Q: What does ωB97X-D3(BJ) give for the transition state of the gas-phase protolysis Hf(CH3O)(NH2)3 + NH3 → Hf(NH2)4 + CH3OH (singlet path)?
A: The r(H–O) for the bond being formed is 1.13 angstrom and the Mayer bond order (MBO) of the H–O bond being formed is 0.56.

Q: What does ωB97X-D3(BJ) give for the transition state of the gas-phase silylation Ir(acac)(cod) + SiH2Cl2 → Ir(SiHCl2)(cod) + Hacac (singlet path, step 1 of 2; Hacac: acetylacetone (enol), acac: acetylacetonate, cod: 1,5-cyclooctadiene)?
A: The hydrogen–oxygen distance for the bond that the reaction forms is 2.36 angstrom and the MBO of the H–O bond that forms in the reaction is 0.00.

Task: estimate the ωB97X-D3(BJ) result for the reactant complex of the gas-phase reaction Ru(cymene) + C6H5OH → RuH(OC6H5)(cymene) (triplet; second reactant: a molecular model of a phenolic hydroxyl; surface modeled: an oxidised carbon mask, or a resist; cymene: p-cymene).
Answer: d(H–O) for the bond broken by the reaction 0.97 angstrom, H-O Mayer bond order (bond broken by the reaction) 0.95, ruthenium–hydrogen distance for the bond that the reaction forms 3.33 angstrom, MBO of the Ru–H bond that forms in the reaction 0.00, ruthenium–oxygen distance for the bond that the reaction forms 3.11 angstrom and MBO of the Ru–O bond that forms in the reaction 0.00

Q: What does ωB97X-D3(BJ) give for the post-reaction complex of the gas-phase protolysis Hf(CH3O)4 + CH3SH → Hf(CH3O)3(CH3S) + CH3OH (S = 0)?
A: The hydrogen–oxygen distance for the bond that the reaction forms is 0.97 angstrom and the MBO of the H–O bond that forms in the reaction is 0.93.

Task: estimate the ωB97X-D3(BJ) result for the formation of WO(HCOO)(OH)Cl2 from WO2Cl2 and HCOOH via gas-phase addition.
Answer: r(H···O) in the product (cleaved bond) 4.14 angstrom, Mayer's bond order for the ruptured hydrogen-oxygen bond in the reaction product 0.00, W–O internuclear separation for the product's new bond 2.05 angstrom, Mayer's bond order for the new tungsten-oxygen bond in the reaction product 1.03, H–O internuclear separation for the product's new bond 0.97 angstrom and Mayer's bond order for the new hydrogen-oxygen bond in the reaction product 0.91